Computed values

When CaCu4Al (space group Cmmm) is calculated with r²SCAN, the net magnetic moment μ is 0.0 Bohr magnetons per atom.

We ran r2SCAN+rVV10 on Ta₂O₅ (tantalum(V) oxide) (space group C2) and found that its net magnetic moment μ is 0.0 Bohr magnetons per atom.

When Si₂O₃Cl₂ (space group I2₁3) is calculated with r2SCAN+rVV10, the net magnetic moment μ is 0.0 Bohr magnetons per atom.

We ran r²SCAN on CuAlSi2P4 (space group I-4) and found that its net magnetic moment μ is 0.0 Bohr magnetons per atom.

We ran PBEsol on Tl₂Nb₅Te₂ (space group P4/mmm) and found that its net magnetic moment μ is 0.0 Bohr magnetons per atom.

We ran PBEsol on SrHf2N3 (space group P-3m1) and found that its net magnetic moment μ is 0.0 Bohr magnetons per atom.

We ran r2SCAN+rVV10 on Sb₂Te₃ (antimony tritelluride) (space group Pmma) and found that its net magnetic moment μ is 0.0 Bohr magnetons per atom.

When Hf₁₂CsN₁₅ (space group P-31m) is calculated with r²SCAN, the net magnetic moment μ is 0.0 Bohr magnetons per atom.

We ran HSE06 on Cu3Mn2TaO6 (space group C2/m) and found that its net magnetic moment μ is 0.0 Bohr magnetons per atom.

We ran r²SCAN on Cu₂La₂SrO₇ (space group I4mm) and found that its net magnetic moment μ is 0.0 Bohr magnetons per atom.

When Cs2LiCuTe2 (space group Ibam) is calculated with r2SCAN+rVV10, the net magnetic moment μ is 0.0 Bohr magnetons per atom.

When ReB₃ (rhenium triboride) (space group P-6m2) is calculated with PBEsol, the net magnetic moment μ is 0.0 Bohr magnetons per atom.

We ran r²SCAN on Nb3C2 (space group R-3c) and found that its net magnetic moment μ is 0.0 Bohr magnetons per atom.

We ran r²SCAN on Ta₄KBTe₄ (space group Ima2) and found that its net magnetic moment μ is 0.0 Bohr magnetons per atom.

We ran r²SCAN on Zn₃₂CuTe₃₂ (space group R3m) (remark: the magnetic order is undecided) and found that its net magnetic moment μ is 0.0 Bohr magnetons per atom.

When Ti₃Mg₄O₁₀ (space group P-1) is calculated with HSE06, the net magnetic moment μ is 0.0 Bohr magnetons per atom.

When Cu₄NdSr (space group C2/m) is calculated with r²SCAN (remark: 4f moments left out), the net magnetic moment μ is 0.0 Bohr magnetons per atom.

We ran r²SCAN on HfGe₂N₄ (space group P-3m1) and found that its net magnetic moment μ is 0.0 Bohr magnetons per atom.

We ran r2SCAN+rVV10 on Mg4Se3S (space group Pm-3m) and found that its net magnetic moment μ is 0.0 Bohr magnetons per atom.

We ran r²SCAN on B20 AlPt (space group P2₁3) and found that its net magnetic moment μ is 0.0 Bohr magnetons per atom.

When CaLa2Co (space group Pnma) is calculated with r²SCAN (remark: the magnetic order is undecided), the net magnetic moment μ is 0.1 Bohr magnetons per atom.

When TaHf₂MgN₄ (space group P4/mmm) is calculated with r²SCAN, the net magnetic moment μ is 0.0 Bohr magnetons per atom.

We ran HSEsol on AlMg₂CuTe₄ (space group I-4) and found that its net magnetic moment μ is 0.0 Bohr magnetons per atom.

When AlRu₂FeSc₂ (space group Cmcm) is calculated with r²SCAN, the net magnetic moment μ is 0.4 Bohr magnetons per atom.

When Pt₃TbH (space group R3m) is calculated with r²SCAN (remark: 4f moments left out), the net magnetic moment μ is 0.0 Bohr magnetons per atom.

We ran r2SCAN+D4 on GeSbI (space group R-3m) and found that its net magnetic moment μ is 0.0 Bohr magnetons per atom.

When Mn₂K₃H₂Cl₅ (space group Immm) is calculated with r2SCANh, the net magnetic moment μ is 0.0 Bohr magnetons per atom.

When chalcopyrite magnesium silicon arsenide is calculated with HSE06, the net magnetic moment μ is 0.0 Bohr magnetons per atom.

When ordered Mg₀.₅Zn₀.₅O (space group R-3m) is calculated with HSE06, the net magnetic moment μ is 0.0 Bohr magnetons per atom.

We ran vdW-DF-cx on ordered Bi₂Te₂.₅S₀.₅ (space group Cm) and found that its net magnetic moment μ is 0.0 Bohr magnetons per atom.

When WVNa₅Se₈ (space group C2) is calculated with r2SCAN+rVV10, the net magnetic moment μ is 0.0 Bohr magnetons per atom.

We ran r²SCAN on Pb₃Hf₆C₄ (space group P6₃/mmc) and found that its net magnetic moment μ is 0.0 Bohr magnetons per atom.